Relaxed structures from a DFT study of C on Al's site at the threading screw (c-type) dislocation in AlN (P63mc)

They can include metastable forms and reference structures, such as a clean host or a free molecule. Learned potentials proposed many of the starting structures, and made any amorphous part.

The defect in the dipole's cell (Al335CN336, net moment 1 μB), relaxed in r2SCAN:
672
Lattice="17.0646 -18.8737 2.4891 20.2065 18.8737 -2.4891 0 0 9.9566" pbc="T T T"
N 26.64 11.678 -1.411
N 17.367 11.681 -1.336
N 15.823 14.342 -1.33
N 20.451 11.696 -1.207
N 23.547 11.692 -1.232
N 18.896 14.411 -1.109
N 21.997 14.405 -1.052
Al 14.229 9.889 -1.031
Al 26.67 9.876 -0.863
Al 15.801 7.223 -0.826
Al 17.347 9.89 -0.768
Al 15.784 12.553 -0.831
N 20.439 17.111 -0.802
Al 25.118 7.185 -0.729
Al 20.449 9.891 -0.652
Al 23.559 9.887 -0.684
Al 25.114 12.577 -0.672
Al 17.35 4.505 -0.553
Al 18.899 7.193 -0.643
Al 22.007 7.191 -0.61
Al 18.89 12.59 -0.629
Al 22.001 12.586 -0.574
Al 20.455 4.497 -0.455
Al 23.57 4.493 -0.495
Al 17.32 15.275 -0.527
Al 20.439 15.28 -0.396
Al 18.908 1.808 -0.224
Al 22.017 1.803 -0.208
N 31.205 1.846 -0.053
N 4.912 4.509 -0.114
Al 23.552 -0.888 0.123
Al 1.799 0.887 0.082
Al 4.894 0.884 0.085
Al 35.963 0.887 0.128
N 7.979 4.615 0.091
Al 14.126 -0.924 0.202
Al 7.937 0.929 0.247
Al 32.783 0.923 0.241
N 9.333 2.074 0.169
N 32.814 4.507 0.194
Al 26.635 -0.928 0.276
N 9.597 7.206 0.396
Al 15.773 -3.581 0.496
Al 25.093 -3.59 0.518
Al 6.451 3.597 0.476
N 11.153 9.889 0.534
N 11.066 -4.503 0.603
N 29.79 -4.526 0.642
Al 29.745 -1.235 0.643
N 11.159 4.503 0.585
Al 11.063 1.498 0.67
N 29.686 4.483 0.706
Al 12.668 -3.53 0.826
Al 7.978 6.35 0.802
N 12.71 7.204 0.755
Al 26.616 -6.32 0.876
Al 28.127 -3.706 0.896
Al 31.306 3.514 0.888
Al 9.447 3.771 0.878
N 28.185 7.189 0.899
N 14.257 9.902 0.871
N 31.475 -1.925 1.035
N 12.874 1.96 1.039
N 26.631 9.876 1.037
N 7.974 -4.489 1.058
N 14.283 4.554 1.096
N 15.817 7.213 1.075
N 17.356 9.911 1.131
N 15.79 12.622 1.063
Al 11.13 -6.287 1.182
N 9.557 -1.74 1.222
N 26.605 4.507 1.169
Al 11.118 6.304 1.162
N 25.077 7.193 1.168
N 20.446 9.901 1.249
N 23.538 9.898 1.217
N 25.086 12.595 1.231
Al 9.571 -8.995 1.327
Al 29.735 -6.303 1.254
N 4.894 -4.477 1.347
N 17.348 4.475 1.347
Al 29.779 6.274 1.291
N 18.9 7.188 1.257
N 21.993 7.188 1.292
Al 12.672 8.999 1.31
N 18.895 12.617 1.27
N 21.99 12.606 1.326
N 20.443 4.476 1.447
N 23.538 4.48 1.407
N 17.32 15.321 1.362
Al 9.562 -3.621 1.513
N 6.422 -1.776 1.526
N 28.021 1.829 1.486
Al 28.221 8.98 1.479
Al 14.214 11.693 1.462
N 20.431 15.307 1.503
Al 8.014 -6.303 1.556
Al 31.284 -3.652 1.576
N 34.391 -1.742 1.625
N 15.773 1.748 1.582
N 25.034 1.776 1.608
Al 12.705 3.681 1.556
Al 14.237 6.345 1.572
Al 15.784 9.011 1.617
N 3.341 -1.769 1.665
N 18.882 1.768 1.677
N 21.98 1.771 1.695
Al 28.177 3.678 1.693
Al 26.652 6.314 1.668
Al 25.1 8.988 1.731
Al 17.324 11.706 1.739
Al 26.648 11.651 1.671
Al 15.713 14.427 1.712
Al 17.334 6.299 1.815
Al 18.887 8.997 1.8
Al 21.995 8.993 1.841
Al 23.546 11.687 1.846
Al 6.462 -3.611 1.916
Al 15.774 3.607 1.916
Al 20.442 6.296 1.921
Al 23.549 6.298 1.88
Al 20.434 11.695 1.869
N 17.31 -0.931 1.995
N 20.436 -0.924 1.989
N 23.546 -0.928 2.03
N 1.794 0.926 1.983
N 4.896 0.93 1.991
N 35.949 0.932 2.021
Al 25.098 3.611 1.999
Al 18.856 14.397 1.967
Al 21.985 14.383 2.024
Al 3.349 -3.6 2.073
N 14.101 -0.977 2.122
N 26.612 -0.934 2.149
Al 29.273 0.663 2.149
N 7.942 0.94 2.112
Al 18.885 3.601 2.082
Al 21.993 3.602 2.106
Al 7.876 -0.886 2.223
Al 32.759 -0.942 2.228
Al 10.667 -0.719 2.202
Al 14.14 0.946 2.188
N 32.754 0.972 2.16
N 18.865 -14.372 2.325
N 18.877 -3.611 2.262
N 21.992 -3.611 2.279
Al 4.885 -0.911 2.333
Al 17.32 0.91 2.34
Al 26.494 0.904 2.328
Al 20.408 17.073 2.265
N 15.742 -14.368 2.416
N 20.432 -6.293 2.438
N 15.755 -3.619 2.392
N 25.1 -3.617 2.423
Al 1.788 -0.908 2.37
Al 35.94 -0.907 2.37
Al 20.431 0.909 2.379
Al 23.516 0.911 2.383
N 10.97 0.997 2.43
N 6.47 3.622 2.382
N 17.312 -11.685 2.509
N 20.425 -11.676 2.479
N 18.873 -8.987 2.517
N 21.981 -8.975 2.549
N 17.319 -6.299 2.492
N 23.546 -6.298 2.532
N 23.522 -11.645 2.599
N 15.763 -9.002 2.631
N 29.644 -1.071 2.558
N 14.193 -11.679 2.688
N 25.099 -8.994 2.727
N 14.207 -6.339 2.693
N 12.638 -3.682 2.731
Al 15.747 -1.768 2.731
Al 18.878 -1.781 2.669
Al 21.99 -1.782 2.689
Al 3.348 1.783 2.668
N 9.552 3.697 2.738
N 8.024 6.328 2.702
Al 20.418 -15.293 2.849
N 26.645 -6.327 2.776
N 28.166 -3.706 2.758
Al 25.083 -1.783 2.808
Al 6.43 1.786 2.77
Al 34.391 1.772 2.764
N 31.284 3.674 2.789
Al 17.314 -15.29 2.867
N 12.638 -8.993 2.888
Al 20.434 -4.476 2.915
Al 14.205 -15.288 3.028
Al 18.874 -12.594 3.027
N 11.07 -11.683 3.002
Al 17.332 -4.479 2.968
Al 23.536 -4.48 2.999
Al 9.491 1.851 3.043
Al 4.905 4.487 2.962
Al 15.771 -12.593 3.129
Al 21.969 -12.584 3.074
Al 17.332 -9.897 3.141
Al 20.427 -9.884 3.104
Al 18.883 -7.182 3.069
Al 21.978 -7.174 3.095
N 11.082 -6.302 3.083
Al 28.109 -1.878 3.072
N 11.16 6.28 3.063
Al 23.515 -9.868 3.217
N 9.531 -8.991 3.225
Al 15.79 -7.206 3.193
N 29.77 -6.287 3.155
Al 14.244 -4.538 3.178
Al 7.975 4.524 3.222
Al 32.885 4.526 3.247
N 29.739 6.303 3.191
N 12.711 8.977 3.21
Al 14.227 -9.893 3.324
Al 25.071 -7.196 3.27
Al 26.603 -4.523 3.263
Al 12.727 -1.958 3.316
Al 31.371 1.934 3.327
Al 12.665 -12.591 3.375
N 9.419 -3.726 3.383
N 28.19 8.987 3.38
N 14.263 11.684 3.358
Al 26.631 -9.877 3.467
Al 12.678 -7.203 3.479
N 7.953 -6.331 3.457
N 31.248 -3.507 3.472
N 12.674 3.526 3.455
N 28.101 3.741 3.549
N 14.252 6.276 3.467
Al 9.565 7.196 3.466
N 15.808 8.983 3.514
Al 11.12 -9.899 3.627
Al 28.179 -7.189 3.572
N 26.611 6.327 3.57
N 25.078 8.993 3.632
Al 11.125 9.893 3.614
N 17.353 11.701 3.634
N 26.631 11.669 3.573
N 15.795 14.44 3.601
Al 11.099 -4.513 3.668
Al 29.685 -4.501 3.729
Al 11.075 4.498 3.682
N 17.35 6.272 3.714
N 18.9 8.985 3.699
N 21.993 8.987 3.743
N 23.541 11.7 3.747
Al 9.565 -7.209 3.842
N 6.421 -3.578 3.826
N 10.961 -1.377 3.798
N 29.639 1.296 3.765
N 15.792 3.564 3.808
Al 29.774 4.525 3.785
N 20.445 6.276 3.821
N 23.536 6.279 3.783
Al 12.664 7.194 3.844
N 20.445 11.7 3.771
N 25.085 3.58 3.908
Al 14.226 9.892 3.95
N 18.886 14.414 3.871
N 21.996 14.408 3.926
N 3.327 -3.572 3.973
Al 30.82 -1.692 4.043
N 18.892 3.574 3.981
N 21.99 3.574 4.007
Al 28.221 7.2 3.971
N 7.896 -0.87 4.07
N 14.135 0.867 4.103
Al 14.202 4.49 4.15
Al 26.661 9.875 4.119
Al 15.774 12.607 4.112
Al 7.961 -4.595 4.174
Al 9.282 -2.055 4.206
N 4.868 -0.878 4.233
N 32.625 -0.91 4.159
N 17.319 0.877 4.234
N 26.582 0.882 4.18
Al 15.778 7.196 4.152
Al 17.333 9.897 4.203
N 20.449 17.112 4.167
N 1.77 -0.879 4.27
N 35.901 -0.877 4.262
N 20.438 0.881 4.279
N 23.537 0.881 4.285
Al 12.475 1.77 4.263
Al 28.015 2.026 4.29
Al 26.624 4.586 4.289
Al 18.885 7.194 4.332
Al 25.094 7.215 4.255
Al 20.441 9.894 4.326
Al 23.549 9.897 4.297
Al 18.883 12.593 4.348
Al 25.112 12.582 4.307
Al 4.891 -4.502 4.425
Al 17.319 4.496 4.423
Al 21.994 7.196 4.37
Al 21.997 12.59 4.404
Al 17.321 15.292 4.447
Al 20.439 4.498 4.523
Al 23.547 4.501 4.484
N 15.815 -1.824 4.627
N 18.908 -1.808 4.569
N 22.029 -1.806 4.591
Al 34.272 -1.793 4.637
N 3.373 1.809 4.569
Al 15.717 1.803 4.602
Al 20.441 15.282 4.578
N 20.423 -15.26 4.75
Al 3.329 -1.806 4.748
Al 6.422 -1.809 4.662
N 25.18 -1.801 4.711
N 6.511 1.809 4.672
Al 18.872 1.807 4.747
Al 25.089 1.811 4.74
N 34.442 1.821 4.657
N 17.309 -15.258 4.767
N 20.454 -4.494 4.816
Al 21.99 1.808 4.779
N 14.19 -15.251 4.923
N 18.876 -12.576 4.928
N 17.339 -4.505 4.868
N 23.579 -4.494 4.902
N 28.359 -1.876 4.92
N 9.692 1.857 4.9
N 4.936 4.5 4.865
N 15.759 -12.572 5.029
N 21.986 -12.568 4.976
N 17.33 -9.894 5.042
N 20.438 -9.88 5.005
N 18.889 -7.192 4.97
N 22.002 -7.182 4.997
N 23.545 -9.872 5.117
N 15.79 -7.227 5.093
N 14.27 -4.613 5.074
N 12.916 -2.072 5.149
Al 17.359 -0.883 5.067
Al 20.461 -0.884 5.067
Al 23.587 -0.883 5.111
Al 1.812 0.886 5.06
Al 4.928 0.881 5.074
Al 35.984 0.885 5.091
N 8.055 4.516 5.113
N 32.893 4.602 5.146
Al 17.307 -17.089 5.17
N 14.209 -9.879 5.223
N 25.116 -7.198 5.17
N 26.697 -4.517 5.16
Al 14.313 -0.928 5.227
Al 26.801 -0.911 5.224
Al 8.123 0.923 5.177
N 31.553 2.065 5.161
N 12.649 -12.544 5.268
Al 18.899 -3.577 5.341
Al 32.942 0.928 5.272
Al 18.871 -14.393 5.402
N 26.669 -9.886 5.366
N 12.649 -7.205 5.381
Al 22.007 -3.576 5.358
N 9.61 7.195 5.364
Al 15.767 -14.394 5.493
N 11.091 -9.887 5.528
N 28.237 -7.197 5.471
Al 20.441 -6.274 5.517
Al 15.798 -3.596 5.458
Al 25.12 -3.573 5.511
Al 6.475 3.58 5.47
N 11.156 9.881 5.513
Al 17.331 -11.696 5.587
Al 20.426 -11.685 5.557
Al 18.885 -8.984 5.594
Al 21.98 -8.972 5.629
Al 17.344 -6.286 5.566
Al 23.545 -6.274 5.613
N 11.088 -4.501 5.568
N 29.822 -4.491 5.633
Al 11.184 -1.5 5.65
Al 29.945 1.215 5.585
N 11.179 4.5 5.576
Al 23.514 -11.667 5.687
Al 15.795 -9.004 5.711
N 9.536 -7.2 5.743
N 29.748 4.523 5.672
N 12.706 7.19 5.741
Al 14.231 -11.678 5.763
Al 25.084 -8.982 5.808
Al 14.27 -6.348 5.785
Al 28.218 -3.532 5.842
Al 9.579 3.528 5.799
Al 8.018 6.295 5.773
N 14.261 9.881 5.848
Al 26.645 -6.286 5.854
Al 12.801 -3.77 5.86
Al 31.423 3.729 5.918
N 28.192 7.201 5.872
Al 12.679 -8.995 5.966
N 9.372 -1.959 6.019
N 14.272 4.486 6.033
N 15.813 7.188 6.048
N 26.644 9.896 6.019
N 15.845 12.543 6.014
Al 11.127 -11.678 6.085
Al 11.129 -6.301 6.147
N 7.961 -4.551 6.078
N 28.232 1.846 6.142
N 17.369 9.878 6.103
Al 29.74 -6.273 6.241
N 12.689 1.738 6.199
N 26.659 4.5 6.191
Al 11.115 6.284 6.152
N 18.907 7.178 6.234
N 25.095 7.191 6.156
N 20.454 9.894 6.228
N 23.547 9.898 6.197
N 25.101 12.605 6.206
Al 9.574 -8.993 6.303
N 4.892 -4.47 6.325
N 17.352 4.476 6.326
Al 29.784 6.297 6.269
N 22.003 7.182 6.271
Al 12.674 8.987 6.288
N 18.911 12.603 6.251
N 22.003 12.604 6.304
N 20.457 4.471 6.425
N 23.564 4.465 6.386
Al 14.237 11.67 6.427
N 17.368 15.312 6.36
Al 9.54 -3.679 6.538
N 34.408 -1.746 6.544
N 31.242 -1.589 6.53
N 15.825 1.775 6.506
Al 12.684 3.619 6.488
Al 14.232 6.3 6.526
Al 28.228 8.99 6.457
N 20.462 15.307 6.478
Al 8.008 -6.341 6.558
Al 31.279 -3.555 6.575
N 3.356 -1.765 6.649
N 6.471 -1.747 6.559
N 25.172 1.745 6.637
N 18.909 1.77 6.649
Al 28.258 3.605 6.625
Al 15.787 8.989 6.589
Al 26.673 11.683 6.649
N 22.025 1.766 6.68
Al 26.677 6.311 6.663
Al 25.113 8.993 6.712
Al 17.356 11.657 6.718
Al 15.845 14.27 6.728
Al 17.339 6.296 6.793
Al 18.899 8.982 6.778
Al 22.005 8.989 6.82
Al 20.452 11.686 6.848
Al 23.562 11.689 6.823
Al 6.468 -3.604 6.895
Al 15.783 3.61 6.894
Al 20.451 6.29 6.9
Al 23.563 6.289 6.858
Al 18.902 14.381 6.947
N 17.358 -0.93 6.973
N 20.469 -0.924 6.968
N 23.602 -0.931 7.006
N 1.821 0.928 6.96
N 4.94 0.932 6.969
N 35.996 0.941 6.996
Al 25.137 3.596 6.983
Al 22.01 14.381 7.002
N 17.323 -17.061 7.068
Al 3.352 -3.596 7.054
N 26.817 -0.964 7.141
N 14.309 -0.942 7.092
N 8.148 0.976 7.098
N 32.986 0.993 7.135
Al 18.897 3.601 7.057
Al 22.013 3.597 7.088
N 18.895 -3.61 7.242
Al 8.105 -0.945 7.165
N 30.273 0.485 7.209
Al 11.58 0.717 7.18
Al 14.371 0.885 7.202
N 18.878 -14.375 7.303
N 22.013 -3.609 7.258
Al 1.805 -0.906 7.346
Al 4.923 -0.908 7.314
Al 35.974 -0.899 7.335
Al 32.985 -0.819 7.275
Al 17.363 0.911 7.315
Al 26.817 0.937 7.255
Al 20.469 17.071 7.252
N 15.761 -14.366 7.393
N 20.442 -6.294 7.417
N 15.78 -3.621 7.364
N 25.137 -3.61 7.407
N 11.278 -0.999 7.409
C 30.483 -0.794 7.41
Al 20.464 0.909 7.356
Al 23.593 0.907 7.357
N 6.491 3.619 7.366
N 17.322 -11.683 7.488
N 20.436 -11.681 7.459
N 18.881 -8.989 7.495
N 21.992 -8.982 7.529
N 17.33 -6.301 7.468
N 23.559 -6.295 7.512
N 23.547 -11.674 7.583
N 15.773 -8.993 7.611
Al 3.375 1.784 7.643
N 14.216 -11.649 7.664
N 25.108 -8.995 7.705
N 14.225 -6.325 7.686
N 26.668 -6.322 7.747
N 12.697 -3.697 7.72
N 28.259 -3.66 7.746
Al 18.909 -1.78 7.651
Al 22.025 -1.779 7.665
Al 6.502 1.769 7.706
N 9.608 3.68 7.705
N 8.036 6.337 7.665
Al 17.326 -15.293 7.846
Al 20.433 -15.294 7.826
Al 15.821 -1.785 7.752
Al 25.168 -1.764 7.752
Al 34.482 1.81 7.796
N 31.298 3.617 7.776
N 12.645 -8.981 7.866
Al 17.347 -4.484 7.943
Al 20.45 -4.476 7.893
Al 4.916 4.481 7.943
Al 14.225 -15.281 7.994
Al 18.882 -12.595 8.006
N 11.087 -11.661 7.988
Al 18.891 -7.184 8.048
N 11.088 -6.277 8.049
Al 23.559 -4.472 7.977
Al 12.758 -1.851 8.024
Al 15.78 -12.587 8.104
Al 21.981 -12.593 8.056
Al 17.338 -9.894 8.121
Al 20.434 -9.887 8.082
Al 21.989 -7.177 8.073
N 29.781 -6.311 8.139
Al 31.397 1.764 8.053
N 11.162 6.3 8.054
Al 23.529 -9.883 8.194
N 9.537 -8.971 8.204
Al 15.802 -7.2 8.181
Al 25.086 -7.192 8.242
Al 14.274 -4.522 8.205
Al 26.653 -4.51 8.209
Al 28.235 -1.888 8.216
Al 8.003 4.537 8.151
N 29.733 6.247 8.173
N 12.712 8.985 8.188
Al 14.237 -9.875 8.305
Al 9.52 1.957 8.292
Al 32.885 4.485 8.259
N 14.268 11.673 8.329
Al 12.701 -12.541 8.363
Al 26.635 -9.889 8.443
N 31.445 -3.758 8.434
N 9.572 -3.525 8.437
N 12.825 3.724 8.358
N 14.292 6.329 8.427
Al 9.566 7.198 8.45
N 28.194 8.969 8.358
Al 12.682 -7.191 8.453
N 7.994 -6.274 8.453
N 15.821 8.996 8.49
Al 11.125 -9.882 8.609
Al 28.188 -7.198 8.553
N 30.023 -1.329 8.581
N 28.206 3.446 8.554
Al 11.146 4.512 8.642
N 26.651 6.258 8.558
N 25.095 8.975 8.61
Al 11.12 9.886 8.592
Al 11.172 -4.496 8.665
Al 29.769 -4.529 8.71
N 17.364 6.279 8.695
N 18.911 8.98 8.68
N 22.001 8.982 8.721
Al 9.582 -7.19 8.833
N 6.454 -3.563 8.787
N 11.285 1.375 8.776
N 15.823 3.577 8.804
Al 29.797 4.451 8.769
N 20.457 6.274 8.8
N 23.55 6.268 8.757
Al 12.68 7.207 8.81
N 25.104 3.556 8.876
N 3.353 -3.571 8.953
N 14.348 0.869 9.049
N 18.912 3.573 8.957
N 22.008 3.571 8.987
Al 28.233 7.178 8.958
Al 8.043 -4.488 9.132
N 8.112 -0.866 9.081
N 32.982 -0.841 9.109
Al 14.282 4.595 9.148
Al 31.638 -2.092 9.202
Al 9.771 -1.77 9.242
N 1.814 -0.877 9.246
N 4.93 -0.875 9.208
N 35.998 -0.869 9.236
N 26.729 0.841 9.182
N 17.373 0.878 9.214
N 23.571 0.87 9.249
Al 12.963 2.055 9.183
Al 26.69 4.477 9.238
N 20.462 0.879 9.254
Al 4.925 -4.492 9.4
N 3.35 1.813 9.542
Al 6.53 -1.802 9.579
N 18.88 -1.807 9.552
N 22.003 -1.809 9.565
N 6.437 1.825 9.602
Al 15.82 1.809 9.642
Al 28.254 1.79 9.596
N 17.322 -15.255 9.747
N 20.436 -15.26 9.726
Al 3.376 -1.804 9.719
N 15.738 -1.809 9.654
N 25.112 -1.819 9.652
Al 34.452 -1.793 9.686
Al 25.144 1.795 9.663
N 34.386 1.821 9.695
N 17.314 -4.498 9.847
N 20.438 -4.494 9.793
N 14.213 -15.237 9.899
N 18.877 -12.572 9.906
N 18.877 -7.188 9.949
N 23.556 -4.502 9.877
N 12.556 -1.858 9.882
N 15.762 -12.563 10.005
N 21.989 -12.573 9.956
N 17.322 -9.884 10.021
N 20.434 -9.88 9.983
N 21.991 -7.185 9.973
Al 20.442 -0.885 10.044
N 23.54 -9.876 10.092
N 15.764 -7.199 10.078
N 25.098 -7.215 10.142
N 26.641 -4.575 10.105
N 14.192 -4.517 10.096
N 28.104 -2.003 10.079
Al 17.322 -0.881 10.056
Al 17.338 -17.085 10.151
N 14.201 -9.882 10.205
N 12.647 -12.573 10.263
N 26.665 -9.888 10.345
Al 18.882 -3.577 10.319
Al 21.99 -3.578 10.335
Al 18.88 -14.39 10.38
N 12.634 -7.2 10.352
Al 15.778 -14.379 10.47
Al 20.428 -11.686 10.535
N 11.085 -9.899 10.508
N 28.222 -7.209 10.454
Al 17.331 -6.279 10.549
Al 20.432 -6.273 10.494
Al 17.33 -11.688 10.565
Al 18.88 -8.981 10.573
Al 21.976 -8.974 10.605
Al 23.534 -6.28 10.587
Al 14.228 -11.685 10.747
Al 23.518 -11.67 10.656
Al 15.782 -8.99 10.69
N 9.538 -7.197 10.73
Al 25.075 -8.992 10.783
Al 14.227 -6.297 10.758
Al 12.672 -8.992 10.944
Al 11.118 -11.699 11.062
N 17.305 -17.058 12.052
